Calculated properties

compound, space group, system, method, remark, result
AgCoLa₂, P2₁/m, "(010) facet, film thickness 6.7 Å", DFT-r2SCAN, -, density of states within about 0.2 eV of the Fermi level 0.676 states/eV per atom
Sn₂InAg₇Au₂, P3m1, "neutral vacancy on the Au sublattice (next to 6 Ag and 6 Au), 48-atom supercell, referenced to the pure elements", DFT-PBEsol, -, formation energy 0.88 eV
Pt₂HfS₃Se₃, -, nanosheet, r²SCAN+rVV10, doubtful, ionization energy 5.82 eV
Rb₃HCl₂, -, "(11-20) slab, slab thickness ca. 9 Å, Miller indices {110} in the underlying cubic lattice, K substitution at the outermost Rb positions", HSEsol, -, ionization energy 4.50 eV
Co₂MgP₂, I4/mmm, "Fe replacing Co, 1 in every 10 substituted", DFT (LDA), -, density of states within about 0.4 eV of the Fermi level 0.541 states/eV per atom
GaAlSeSTe, Cc, -, SevenNet-0 (machine-learned potential), -, volume 28.6 Å³/atom
B₄P₃Sb, I-42m, -, GFN1-xTB (tight binding), -, computed band gap 1.60 eV
PtHfSi₂, Pmn2₁, "neutral Hf-on-Pt antisite defect, 32-atom supercell, referenced to the pure elements", MACE-MPA-0 (machine-learned potential), -, formation energy 0.40 eV
AgCu2BiF8, I-4, "neutral Ag-on-Cu antisite (site 2 of 2), 24-atom cell", r²SCAN+D3(BJ), -, net spin moment of the cell 4 μB; largest spin moment on one atom 0.761 μB
Ga₅Ru₂Ca, C2/m, -, DFT-PBEsol, -, volume 17.0 Å³/atom
Zr3Te, -, "(110) film, about 10 Å thick, with Se for the outermost Te", DFT-r2SCAN, -, density of states within about 0.2 eV of the Fermi level 1.035 states/eV per atom
WTaN, P4/nmm, "Zr replacing Ta, 1 in every 8 substituted", DFT-PBEsol, -, substitution energy -1.21 eV
elemental chromium (Cr), Pm-3n, "substitutional Co dopant (12-fold site), 1 in every 32 substituted", r²SCAN+rVV10, -, substitution energy 0.15 eV
RuFe₂B₃, R32, -, SCAN+rVV10, -, volume 8.7 Å³/atom
Hf₂S₃Te, -, "neutral vacancy on the S sublattice (site 1 of 3) in a sheet, calculated in a cell of 36 atoms", optB88-vdW, doubtful, work function 4.78 eV
rhombohedral Sb, R-3m, "Mg substituting for Sb, 1 in 32", DFT-PBEsol, -, substitution energy -0.02 eV